DFT results

STF-type SiO2 at 308 K and 2 bar (CF4 alone) was studied in VASP (PBE-D3), where its barrier to molecular transport through the crystal equals 2.00 RT and its log10 KH (KH in mmol/g/bar) equals 0.600.
Within VASP (PBE-D3), AlAsO₄ with the LAU topology at 270 K and 1 bar (single-component Kr) is found to have a barrier to molecular transport through the crystal of 5.72 RT and a log10 KH (KH in mmol/g/bar) of 1.02.
LAU-type GaPO4 at 270 K and 1 bar (Kr alone) was studied in our DFT code (rVV10), where its barrier to molecular transport through the crystal equals 5.67 RT and its log10 KH (KH in mmol/g/bar) equals 1.74.